Simulation summary

[r²SCAN] hexagonal Al2 Mn1 Si1 (space group P63/mmc): in-plane strain for the best simple symmetry-conserving match to the cobalt (0001) substrate = 7.4 %